DFT results

1. monoclinic CoNi<sub>3</sub>B<sub>4</sub> in Pm: DFT-r2SCAN avg. distance from Co to its 7 NNs 2.112 angstrom, avg. distance from Ni to its 7 NNs 2.138 angstrom
2. monoclinic Co<sub>3</sub>NiB<sub>4</sub> in Pm: DFT-r2SCAN avg. distance from Co to its 7 NNs 2.103 angstrom, avg. distance from Ni to its 7 NNs 2.130 angstrom